Calculated properties

NaAlGe5 (sodium aluminum germanide) [P1] by r²SCAN+rVV10 => magnetic moment 0.0 μB per atom
CaMg18BeSe19S [P3m1] by r²SCAN+rVV10 => magnetic moment 0.0 μB per atom
Dy1 La1 Ni3 O1 P3 [P4/nmm] by r²SCAN (remark: 4f moments left out) => magnetic moment 0.0 μB per atom
alpha-MoB by r²SCAN => magnetic moment 0.0 μB per atom
HfOBr2 [Imm2] by r²SCAN => magnetic moment 0.0 μB per atom
Sc2Pt6B [Fm-3m] by PBEsol => magnetic moment 0.0 μB per atom
CuAu3H (copper gold hydride) [P4/nmm] by r²SCAN => magnetic moment 0.0 μB per atom
As3 Ga4 N1 [P-43m] by r²SCAN => magnetic moment 0.0 μB per atom
ZnGaSnAs3 (zinc gallium tin arsenide) [P21] by r²SCAN+rVV10 => magnetic moment 0.0 μB per atom
MoTc6Ge [P4/mmm] by r²SCAN => magnetic moment 0.0 μB per atom
C2 O13 Si5 [C2] by r²SCAN+rVV10 => magnetic moment 0.0 μB per atom
RuVO4 (ruthenium vanadium oxide) [Cmmm] by r²SCAN => magnetic moment 0.1 μB per atom
Cd2AuAlS4 (cadmium gold aluminum sulfide) [I-42m] by r²SCAN => magnetic moment 0.0 μB per atom
intermetallic ScZrAl6 [Fm-3m] by r²SCAN => magnetic moment 0.0 μB per atom
Ca6 F1 N1 Sn2 [Fm-3m] by r²SCAN => magnetic moment 0.0 μB per atom
YAg3Te3 (yttrium silver telluride) [R-3] by r²SCAN+rVV10 => magnetic moment 0.0 μB per atom
As4 Cu1 Ga1 Si2 [I-42m] by r²SCAN => magnetic moment 0.0 μB per atom
CaGaTiN3 (calcium gallium titanium nitride) [Cc] by r²SCAN => magnetic moment 0.0 μB per atom
CsHo2Te3 (cesium holmium telluride) [P-3m1] by r²SCAN (remark: 4f moments left out) => magnetic moment 0.0 μB per atom
ordered Sn0.25Ge0.25Si0.5 [Pna21] by r²SCAN => magnetic moment 0.0 μB per atom
Ba3 Nb4 O18 Pb3 Ti1 [R3m] by HSE06 => magnetic moment 0.0 μB per atom
ErNbRu2 [Fm-3m] by r²SCAN (remark: 4f moments left out) => magnetic moment 0.0 μB per atom
RbTaS2 (rubidium tantalum sulfide) [P63/mmc] by r²SCAN+rVV10 => magnetic moment 0.0 μB per atom
NaCl-type CsH by r²SCAN+rVV10 => magnetic moment 0.0 μB per atom
CaZnSi7P2 [R3m] by HSE06 => magnetic moment 0.0 μB per atom
B1 Ga1 Ge2 O12 Si2 Tl2 [C2/c] by r²SCAN => magnetic moment 0.0 μB per atom
Rb4NaGaP2 (rubidium sodium gallium phosphide) [Ibam] by r²SCAN => magnetic moment 0.0 μB per atom
Hf3TeSe2 [P-62m] by r²SCAN+rVV10 => magnetic moment 0.0 μB per atom
VO(PO4) [P4/n] by r²SCAN+rVV10 => magnetic moment 0.0 μB per atom
Pd3SnO8 (palladium tin oxide) [C2/m] by r²SCAN => magnetic moment 0.0 μB per atom
NaBiCl4 [P21/c] by r²SCAN => magnetic moment 0.0 μB per atom
Cs2PbSi (cesium lead silicide) [Ibca] by HSE06 => magnetic moment 0.0 μB per atom